Holes in monoclinic Ag2HgSiTeSe3 in Cm, no. 8 was studied in r²SCAN with spin–orbit coupling (remark: The undoped crystal's own electrons and holes change the coefficient by 10 μV/K or more up to 10¹⁹ per cm³ at 600 K and up to 10²⁰ at 900 K, and the second set's often at heavier doping and lower temperature too. Those values, of which some even have their sign reversed, hang on the gap, and on giving electrons and holes the same relaxation time. r2SCAN usually makes a gap too narrow. HSE06 gives these bands a gap of 0.81 eV), where its thermopower at 600 K for a doping level of 1e+18 cm⁻³ equals -60 μV K⁻¹, its thermopower at 600 K for a doping level of 1e+19 cm⁻³ equals 404 μV K⁻¹, its thermopower at 600 K for a doping level of 1e+20 cm⁻³ equals 273 μV K⁻¹ and its thermopower at 600 K for a doping level of 1e+21 cm⁻³ equals 92 μV K⁻¹.
Within r²SCAN+U and HSE06, monoclinic Sr7Mn4O13 in P2_1/c, no. 14 is found to have a frequency of the strongest IR mode of 470 1/cm, an intensity of the strongest infrared line of 2299 km/mol, a total integrated IR intensity of 16013 km/mol and a highest polar LO phonon frequency of 770 1/cm.
monoclinic GeAsP in P2_1, no. 4 was studied in r²SCAN with spin–orbit coupling (remark: The undoped crystal's own electrons and holes change the coefficient by 10 μV/K or more up to 10¹⁸ per cm³ at 900 K, and the second set's often at heavier doping and lower temperature too. Those values hang on the gap, and on giving electrons and holes the same relaxation time. r2SCAN usually makes a gap too narrow. HSE06 gives these bands a gap of 1.42 eV), where its intrinsic Seebeck coefficient along the direction of highest electrical conductivity at 600 K equals -59 μV K⁻¹, its intrinsic Seebeck coefficient along the direction of highest electrical conductivity at 900 K equals -35 μV K⁻¹, its intrinsic S at T = 600 K along the principal axis with the second-largest σ equals -331 μV K⁻¹, its intrinsic S at T = 900 K along the principal axis with the second-largest σ equals -252 μV K⁻¹, its intrinsic S at T = 600 K along the principal axis with the smallest σ equals -448 μV K⁻¹ and its intrinsic S at T = 900 K along the principal axis with the smallest σ equals -308 μV K⁻¹.
monoclinic Zn2CoTeO6 in C2/c, no. 15 (for T = 600 K) was studied in r²SCAN+U, where its lattice thermal conductivity (k_L) equals 5.2 W m⁻¹ K⁻¹, its monoisotopic lattice thermal conductivity equals 5.2 W m⁻¹ K⁻¹, its polycrystalline lattice thermal conductivity (100 nm grain size) equals 3.4 W m⁻¹ K⁻¹, its lattice component of thermal diffusivity equals 1.6 mm²/s, its C_V/V equals 3.33 MJ/(m³ K) and its heat-capacity-weighted anharmonic linewidth (% of frequency) equals 3.9.
Within r²SCAN, monoclinic UO2(IO3)2 in P2_1/c, no. 14 is found to have a static k value of 13.5.
triclinic Ba2ZnB6O12 in P-1, no. 2 was studied in r²SCAN, where its frequency of the most intense Raman mode equals 1519 1/cm, its percentage contribution of the strongest mode to the total integrated Raman intensity equals 9, its Raman efficiency of the strongest peak equals 13 ×10⁻⁹ per cm per sr, its total Raman efficiency S_tot equals 140 ×10⁻⁹ per cm per sr and its average high-frequency dielectric constant ε_∞ equals 2.76.
cubic Be3Mn4Ge3O12S in P-43n, no. 218 (for T = 300 K) was studied in r²SCAN+U, where its median MFP of heat-carrying phonons equals 160 nm, its κ-weighted median phonon speed equals 3.1 km/s and its thermal-conductivity-weighted median phonon lifetime equals 36 ps.
monoclinic LiGdP4O12 in C2/c, no. 15 was studied in r²SCAN, where its 1D u_rms(Li) at 298 K equals 0.114 Å, its 1D u_rms(Gd) at 298 K equals 0.075 Å, its 1D u_rms(P) at 298 K equals 0.076 Å and its 1D u_rms(O) at 298 K equals 0.101 Å.
AgTiTeO6 in C2/c (at 600 K) was studied in r²SCAN, where its κ_L along a in a single 100 nm grain equals 3.4 W m⁻¹ K⁻¹, its phonon thermal conductivity in the b direction inside one 100 nm grain equals 2.7 W m⁻¹ K⁻¹ and its grain-interior phonon thermal conductivity parallel to c at 100 nm grain size equals 1.6 W m⁻¹ K⁻¹.
rhombohedral ZnAlAsS in R3m, no. 160 was studied in r²SCAN (remark: signs depend on the cell's orientation), where its r51^ion equals -0.15 pm/V, its r22^ion equals -0.02 pm/V, its r13^ion equals -0.10 pm/V and its r33^ion equals -0.52 pm/V.
Within r²SCAN+rVV10, CsKSiSeS2 in C2/m is found to have a constant-volume specific heat (Cv, 298 K) of 0.396 kJ/(kg K).
Within r²SCAN+U, CoTiF6 in R-3 (at 600 K) is found to have a frequency below which phonons contribute 50% of κ_L in 100 nm grains of 73 1/cm and a frequency below which phonons contribute 90% of κ_L in 100 nm grains of 339 1/cm.